PBEsol predicts that Cs2AuCl [Cmcm] (-1.2% biaxial strain in the (001) plane) has an energy relative to the unstrained cell of 0.860 meV/atom and a mean in-plane stress, positive in tension of -0.291 GPa.